Calculated properties

We ran r2SCAN on r2SCAN+rVV10 geometries on a surface Ta atom (bonded to 3 N and H, and to C of the adsorbate; level with the adsorbate-free surface's top heavy atom; one of 2 alike) beside reacted SiMe3Cl (split into C2H6Si (on Ta), CH3 (on Ta) and Cl (on Ta)) on bare θ-TaN(0001), ending in Ta (coverage 1.12 per nm²) (remark: the surface is metastable, as it has a lower form; other products may be lower) and found that its net Bader charge of the tantalum atom in the ground state is 1.05 e, its Ta Bader charge (core-hole state, incl. hole charge) is 0.41 e and its range of initial-state Ta 4f7/2 core-level shifts among like atoms (max − min) is 0.06 eV.